First-principles data

Compound; Space group; Case; Functional; Remark; Result
GaAs (F-43m) at a substitutional Mg doping level of 6.9×10²⁰ cm⁻³ (Ga-site dopant fraction x = 3.12%); -; regularly spaced neutral dopants, constrained to the pristine r2SCAN cell, no SO coupling; LAK on r²SCAN geometries; not checked against measurements; "Fermi level below the valence band edge (undoped host with as many holes in rigid bands) 0.222 eV; density of states at the Fermi level (undoped host with as many holes in rigid bands) 4.9e+21 per eV per cm³"
O-deficient site (V_O) with added N close to the a-Al2O3/a-InGa3Zn2O8 interface; -; 0.3 angstroms inside the InGa3Zn2O8 (amorphous) from interface 1; TASK; "one site in one model; shallow levels aren't counted; a nearby site is lower; a lower state of another sort isn't counted; includes a wider rearrangement of the stack"; "stable charge with the Fermi level at the VBM of amorphous InGa3Zn2O8 4 e; stable charge with the Fermi level at the CBM of amorphous InGa3Zn2O8 -1 e"
amorphous Hf0.5Zr0.5O2 on amorphous SiO2; -; "O atom (bonded to 1 Si at 1.65 Å and 2 Hf at 2.07 to 2.27 Å; 0.1 Å into the amorphous SiO2 from the interface) in a stack"; r²SCAN ΔSCF on HSE06 geometries; "atoms' shifts narrowly missed their lab check; one small model of the interface; includes this model's interface dipole"; core-level O 1s binding-energy shift (relative to the mean line inside the amorphous Hf0.5Zr0.5O2) 1.06 eV
polar o-Hf0.5Zr0.5O2 with 6.25% of the cations replaced by Y and 1.56% of the O sites left vacant as compensation; -; coherently strained (001) film, -2% biaxial, disorder represented by one Hf15Zr15Y2O63 quasirandom cell, single ferroelectric domain, 1-axis long, 3-axis parallel to the fluorite-referenced polarization; GGA-PBEsol; not checked against measurements; "elastic constant C44 83 GPa; elastic constant C55 86 GPa; elastic constant C66 128 GPa"
a-SiO2 (4.1 OH/nm²); -; reaction O-H* + MoOF4 → O-MoF4(OH)*, A = 1.45 nm² per cell; HSE06-D3(BJ)//r²SCAN+rVV10; "not checked against measurements; one patch of a glass that a learned potential made; the slab has a lower form"; reaction energy (from the separated reactants to the adsorbed products) -0.20 eV
gaseous PH2(OSiMe3); -; name: (trimethylsiloxy)phosphine; binary-encounter-Bethe (BEB) theory on Hartree-Fock orbitals with an ωB97M-V threshold; not checked against measurements; "total electron-impact ionization cross section at 10 eV 0.105 Å²; total electron-impact ionization cross section at 12 eV 0.544 Å²; total electron-impact ionization cross section at 15 eV 1.83 Å²; total electron-impact ionization cross section at 20 eV 5.62 Å²; total electron-impact ionization cross section at 30 eV 11.2 Å²; total electron-impact ionization cross section at 50 eV 15.7 Å²"
NH2/NH-terminated a-Si3N4 (4.3 NH2 nm⁻², 4.3 NH nm⁻²); -; etch step (*N)3Si(NH2) + HF(g) + H2O(g) → (*N)2SiF(NH2) + *NH + H2O(g) (HF breaking the Si-N back bond, with H2O as the proton's relay), scission of the 1.79 Å bond at the Si with starting Si-N bonds of 1.73, 1.73, 1.79 and 1.79 Å, in-plane cell area 1.16 nm²; r²SCAN+rVV10; "not checked against measurements; one patch of a glass that a learned potential made; one site of one small amorphous model; the surface is metastable, as it has a lower form"; "co-adsorption energy of both molecules before reaction (negative if bound) -1.74 eV; reaction energy (from the separated reactants to the separated products, at the best site found) -2.14 eV"
clean monoclinic HfO2(-111) surface; -; one impact of a neutral 15 eV Ar atom, incident along the normal, aimed at a point 0.1 Å from the highest atom, which is O, on a line that passes 0.10 Å from O at the top and 1.82 Å from Hf 0.9 Å below the top, slab at 0 K; r²SCAN+rVV10 on r²SCAN geometries; "not checked against measurements; one trajectory, not a mean"; lasting energy change (of the relaxed slab and whatever left it, at rest, over the untouched slab and the free projectile) 1.79 eV
Ru adatom on free-standing 1H-MoS2 monolayer with a θ = 21.8° 5-7 tilt GB featuring S-S bonds; -; -; RPBE on r²SCAN+rVV10 geometries; "not checked against measurements; a trap on the path costs more to leave; assumes that the spin changes freely; leaving the opening costs more"; barrier to pass through the sheet from where it lands 0.33 eV
amorphous oxide with a metal composition of In:Ga:Zn = 2:1:1; -; "O atom (bonded to 2 In, 1 Ga and 1 Zn; 2.78 Å from the defect) at an O vacancy holding one H (charge +1; as H on metal; the missing O was bonded to 1 In, 1 Ga and 1 Zn; nearest metals Ga at 1.8 Å, In at 2.3 Å, Zn at 2.6 Å, Ga at 3.3 Å and Zn at 3.5 Å)"; r²SCAN; "such values missed their lab check; a learned potential made the glass; the sign means little, as η is near 1"; "quadrupole coupling C_Q of ¹⁷O -2.22 MHz; field-gradient asymmetry η 0.98"
sp²-bonded amorphous BN; -; one He atom, at the bottleneck of one simulation cell, within a ring of 7 B and 7 N, centered 1.7 Å from the nearest atom of the unperturbed glass, shortest contact He···N 2.19 Å; r²SCAN+rVV10; the glass is a bond-switching model; "length of the hop over the barrier 5.1 Å; largest net move of an atom of the glass in the hop over the barrier 0.1 Å; barrier of that single hop from its shallower side (at coarser settings) 0.54 eV; barrier of that single hop from its deeper side (at coarser settings) 1.06 eV"
hawleyite (cadmium monosulfide); -; P_i; DD-RSH-CAM; -; "distance from the P atom to its nearest neighbour, S (charge +3) 2.09 Å; distance from the P atom to its nearest neighbour, S (charge +2) 2.05 Å; distance from the P atom to its nearest neighbour, S (charge +1) 2.17 Å; distance from the P atom to its nearest neighbour, S (charge 0) 2.05 Å"
cyclo[C(CHCH3)CHCHCHCHCH]* → cyclo[C(CHCH2)CHCHCHCHCH]* + H* on Mo(110); -; -; rev-vdW-DF2; not checked against measurements; reaction energy (each species adsorbed separately) -0.69 eV
dysprosium sesquioxide; Ia-3, No. 206; C_i, using elemental reference phases for the atomic chemical potentials; HSE; "a lower state may be missing; the guest's 4f shell is frozen; not checked against measurements"; "formation energy with Fermi level in mid gap 4.19 eV; most stable charge with Fermi level in mid gap 2 e; formation energy with Fermi level at valence band top (charge +4) -6.11 eV; formation energy with Fermi level at valence band top (charge +2) -1.28 eV; formation energy with Fermi level at valence band top (charge +1) 1.83 eV; formation energy with Fermi level at valence band top (charge -1) 8.98 eV"
amorphous oxide with a metal composition of In:Ga:Zn = 1:1:2; -; "O atom (bonded to 2 Ga and 1 Zn; 2.22 Å from the defect) at an O vacancy (charge +2; the missing O was bonded to 2 Ga and 1 Zn; nearest metals Ga at 2.1 Å, Zn at 2.4 Å, Zn at 3.1 Å, Ga at 3.2 Å and Zn at 3.5 Å)"; r²SCAN; "not checked against measurements; a learned potential made the glass; without the cell's charged background, about 0.2 eV higher per unit of positive charge; with the core hole its sign may differ"; "initial-state O 1s binding-energy shift (relative to its element's mean in the defect-free film) 0.58 eV; initial-state O 1s binding-energy shift (relative to the same atom without the defect) 0.10 eV"
gas-phase dissociative ionization e⁻ + HfCl2(OtBu) → HfCl2⁺ + OtBu + 2 e⁻; -; -; r²SCAN-D4//ωB97X-D3(BJ); not checked against measurements; thermochemical threshold energy at 0 K 12.82 eV